Computed values

Calculations on tetragonal LaYbAlO₄ [I4mm] with r2SCAN meta-GGA yield a total magnetic moment per atom of 0.0 μ_B/atom.